According to r2SCAN+rVV10, the reaction HfCl4 → HfCl3* + Cl* at a full inhibitor layer of acetone (bound by acetone → C3H5O* + ½ H2; 4.7 per nm²) on clean (110) facet of W (1.48 nm² of surface per supercell) (remark: not checked against measurements) has a reaction energy (from the separated reactants to the adsorbed products) of -0.50 eV.
At the transition-state theory on ωB97M-V//r2SCAN+rVV10 level, tricarbonyl(trimethylenemethane)ruthenium adsorbed on a full inhibitor layer of benzoic acid (bound by PhCOOH + OH* → C7H5O2* + H2O; 3.4 per nm²) on amorphous SiO2 with 4.1 OH per nm² (1.45 nm² cell, gas at 10 Pa) (remark: not checked against measurements; one patch of a glass that a learned potential made; the slab has a lower form; with estimated vibrations) shows a log10 of the equilibrium fractional coverage by the intact molecule, ignoring reactions (250 °C) of -7.7.
According to transition-state theory on rev-vdW-DF2//r2SCAN+rVV10, the reaction [C6H6N]* + MoCl5 → Cl* + [C6H6N]MoCl4 at a full inhibitor layer of aniline (bound by aniline → C6H6N* + H*; 4.5 per nm²) on bare C54-TiSi2(001) (1.57 nm² cell, gas at 10 Pa) (remark: not checked against measurements; from a constrained structure, not a true saddle; the adsorbed precursor is ionized, so this holds only at about one per cell; the slab has a lower form; with estimated vibrations) has a log10 of the rate constant of the reaction from the adsorbed state in s⁻¹ (400 °C) of -4.7.
At the transition-state theory on rev-vdW-DF2//r2SCAN+rVV10 level, (cyclopentadienyl)tris(dimethylamido)zirconium adsorbed on a full inhibitor layer of (dimethylamino)trimethylsilane (bound by SiMe3(NMe2) + H* → SiC3H9* + C2H7N; 2.5 per nm²) on amorphous HfO2 with 6.7 OH per nm² (1.19 nm² cell) (remark: not checked against measurements; one patch of a glass that a learned potential made; with estimated vibrations) shows a log10 of the rate constant of molecular desorption in s⁻¹ (150 °C) of 12.3.